{"compound": "ordered BaGa1.5Al0.5", "space_group": "No. 8", "method": "DFT-r2SCAN", "absorption of a small sphere in water (400 to 700 nm) [μm²/μm³]": 10, "absorption of a small sphere in water (700 to 1350 nm) [μm²/μm³]": 3.1}
{"compound": "ScTiFe2", "space_group": "No. 123", "method": "DFT-r2SCAN", "volume [Å³/atom]": 15.4}
{"compound": "CaNiPdAl5", "space_group": "No. 44", "method": "DFT-r2SCAN", "elastic constant (C44) [GPa]": 47.3, "elastic constant (C55) [GPa]": 52.6, "elastic constant (C66) [GPa]": 67.1}
{"compound": "La2GdMg3Ir2Pd", "space_group": "No. 38", "method": "DFT-r2SCAN", "electrons per atom (filled shells, Gd 4f)": 7.1, "band centre from the Fermi level (filled shells, Gd 4f) [eV]": -5.30, "electrons per atom (filled shells, Ir 5d)": 8.2, "band centre from the Fermi level (filled shells, Ir 5d) [eV]": -2.38, "electrons per atom (filled shells, Pd 4d)": 9.5, "band centre from the Fermi level (filled shells, Pd 4d) [eV]": -3.40}
{"compound": "C7H10CuN2O6", "space_group": "P-1", "method": "r²SCAN+rVV10", "electrons per atom (filled shells, N 2p)": 4.1, "band centre from the valence band top (filled shells, N 2p) [eV]": -5.86, "electrons per atom (filled shells, H 1s)": 0.5, "band centre from the valence band top (filled shells, H 1s) [eV]": -6.47, "electrons per atom (filled shells, Cu 3d)": 9.3, "band centre from the valence band top (filled shells, Cu 3d) [eV]": -2.01}
{"compound": "Mg3RhAu2", "space_group": "P4/mmm", "method": "DFT-r2SCAN", "unscreened plasma energy of free electrons [eV]": 6.59, "least unscreened plasma energy over polarisations [eV]": 6.25, "lowest plasmon [eV]": 7.31, "plasmonic quality −ε1/ε2 at 633 nm": 1.5, "sunlight absorbed by an opaque piece [%]": 23, "daylight through a 10 nm film [%]": 31}
{"compound": "MnIn2Zr2S6", "space_group": "No. 12", "method": "DFT-r2SCAN", "nearest neighbours (Mn–S) [Å]": 2.57, "nearest neighbours (Zr–S) [Å]": 2.57, "nearest neighbours (In–S) [Å]": 3.10}
{"compound": "CaAg2TiS4", "space_group": "No. 121", "method": "DFT-HSE06", "calculated band gap [eV]": 2.33}